Q: What does harmonic transition-state theory on optB88-vdW//rev-vdW-DF2 give for Cl elimination from adsorbed cyclo[C(CH₃)(SiCl₃)CHCHCHCH] to cyclo[C(CH₃)(SiCl₂)CHCHCHCH]* and Cl* on the ZrSi₂(021) surface terminated by Si (axes c < a < b) (remark: the same calculation in rev-vdW-DF2 missed its lab check on barriers)?
A: The log10 k_f(200 °C) in s⁻¹ is 1.1, the log10 k_f(300 °C) in s⁻¹ is 3.2, the log10 k_f(400 °C) in s⁻¹ is 4.6, the log10 of the reverse reaction rate per site in s⁻¹ at unit coverages and 300 °C is -6.2 and the log10 γ at 300 °C, γ = reaction probability per gas-surface collision is -5.5.

Task: estimate the harmonic transition-state theory on optB88-vdW//rev-vdW-DF2 result for Ir(cyclo-CH₂CH₂CHCHCH₂CHCHCH)* → Ir* + cyclo-CH₂CH₂CHCHCH₂CHCHCH* on Ir(100) (remark: the same calculation in rev-vdW-DF2 missed its lab check on barriers; DFT didn't follow the whole path).
Answer: log10 k_f(200 °C) in s⁻¹ 1.9, log10 k_f(300 °C) in s⁻¹ 3.7, log10 k_f(400 °C) in s⁻¹ 5.0 and log10 of the reverse reaction rate per site in s⁻¹ at unit coverages and 300 °C 3.1